Compound, Symmetry, Method, Volume [Å³/atom]
Ag6N2O6SSe, "R3, rhombohedral", PBEsol, 14.4
Al8Au3Pt, "Pm-3m, cubic", EAM (force field), 19.4